Computed values

[SCAN] GaAl3O6 (R32, #155), R32 chemical order, 38% hetero-pairs (remark: doubtful: it includes the strain energy of another functional's geometry): ΔE relative to the R3 configuration = 1.310 meV per atom
[rSCAN] InGa3O6 (R-3, #148), R-3 chemical order, 12% hetero-pairs (remark: doubtful: it includes the strain energy of another functional's geometry): ΔE relative to the R3 configuration = 3.344 meV per atom